Simulation summary

Calculations on the O atom (of those within 4 Å) whose 1s level changes most at an O vacancy holding one H (charge +1) in amorphous GaZnO_x (Ga/Zn = 1/5) with r2SCAN ΔSCF (remark: not checked against measurements; a learned potential made the glass; some sites include a lasting rearrangement of the glass) yield a scatter (1σ) of the core-level O 1s binding-energy shift (over 22 sites) of 0.52 eV.
Calculations on the O atom (of those within 4 Å) whose 1s level changes most at an O vacancy holding one H (charge -1; with two electrons trapped on metals) in amorphous In-Ga-Zn oxide (In:Ga:Zn = 4:1:1) with r2SCAN ΔSCF (remark: not checked against measurements; a learned potential made the glass; most sites may ionize in a larger cell; some sites aren't minima in HSE06; some sites include a lasting rearrangement of the glass; most sites are probably less stable than at charge +1) yield a scatter (1σ) of the core-level O 1s binding-energy shift (over 23 sites) of 0.52 eV.
With LAK ΔSCF on r2SCAN geometries, we obtain for a hydroxyl's O at interstitial H (charge -1; with two electrons trapped on metals) in amorphous In-Ga oxide (In:Ga = 3:1) (remark: a learned potential made the glass; most sites may ionize in a larger cell; some sites aren't minima in HSE06; some sites include a lasting rearrangement of the glass; most sites are probably less stable than at charge +1) a scatter (1σ) of the core-level O 1s binding-energy shift (over 32 sites) of 0.46 eV.
With HSE06 ΔSCF on r2SCAN geometries, we obtain for a hydroxyl's O at interstitial H (charge -1; with two electrons trapped on metals) in amorphous oxide with a metal composition of In:Ga:Zn = 2:3:1 (remark: a learned potential made the glass; some sites may ionize in a larger cell; some sites aren't minima in HSE06; some sites include a lasting rearrangement of the glass; most sites are probably less stable than at charge +1) a scatter (1σ) of the core-level O 1s binding-energy shift (over 34 sites) of 0.50 eV.